Within r2SCAN meta-GGA, a neutral vacancy on the La sublattice (14-fold site) in La5Pd2Ga [Fmmm, orthorhombic] (32-atom host supercell, chemical potentials taken from the elemental phases) is found to have a formation energy of 0.9 eV.

A neutral H interstitial defect in Heusler NbCo2Al (32-atom host supercell, chemical potentials taken from the elemental phases) was studied in DFT-LDA (remark: doubtful: it includes the strain energy of another functional's geometry), where its formation energy equals 0.0 eV.

Within r2SCAN+SOC, a neutral vacancy on the Nb sublattice in NbTi2Si3C6 [P3m1, trigonal] (48-atom host supercell, chemical potentials taken from the elemental phases) is found to have a formation energy of 3.8 eV.

A neutral Rh-on-Hf antisite in Hf2V3Rh [R-3m] (24-atom cell, from the pure elements) was studied in DFT-LDA (remark: doubtful: it includes the strain energy of another functional's geometry), where its formation energy equals 1.2 eV.

Within mBEEF, a neutral vacancy on the Sn sublattice in Cu2ZnSnSeTe3 [Cm, monoclinic] (32-atom host supercell, chemical potentials taken from the elemental phases) (remark: doubtful: it includes the strain energy of another functional's geometry) is found to have a formation energy of 2.4 eV.

A neutral vacancy on the Mg sublattice in MgRhCu2 [P4/mmm, tetragonal] (32-atom host supercell, chemical potentials taken from the elemental phases) was studied in HSE06 hybrid DFT (remark: doubtful: it includes the strain energy of another functional's geometry), where its formation energy equals 2.9 eV.

Within MACE-MPA-0 (machine-learned potential), a neutral Sn interstitial in Ag2CdSnS2Se2 [C2] (32-atom cell, from the pure elements) is found to have a formation energy of 0.8 eV.

Neutral As on the Cu site (site 1 of 3) in Ca2Cu4GeAs3 [P-4m2, tetragonal] (30-atom host supercell, chemical potentials taken from the elemental phases) was studied in HSE06 hybrid DFT (remark: doubtful: it includes the strain energy of another functional's geometry), where its formation energy equals 2.1 eV.

Within DFT (PBEsol), neutral P on the Si site in Y4SiPTe2 [P2/m, monoclinic] (32-atom host supercell, chemical potentials taken from the elemental phases) is found to have a formation energy of -1.9 eV.

A neutral vacancy on the Pd sublattice (7-fold site) in CaPd3Ge2 [P63/mmc, hexagonal] (36-atom host supercell, chemical potentials taken from the elemental phases) was studied in DFT (PBEsol), where its formation energy equals 1.3 eV.

Within AM05, a neutral vacancy on the Al sublattice (site 2 of 7) in Al7As2Sb5 [Cm, monoclinic] (42-atom host supercell, chemical potentials taken from the elemental phases) (remark: doubtful: it includes the strain energy of another functional's geometry) is found to have a formation energy of 2.6 eV.

Neutral Fe on the Pt site in Fe3Co2PtNi6 [Pmm2, orthorhombic] (48-atom host supercell, chemical potentials taken from the elemental phases) was studied in r2SCAN+rVV10 (remark: doubtful: it includes the strain energy of another functional's geometry), where its formation energy equals 0.7 eV.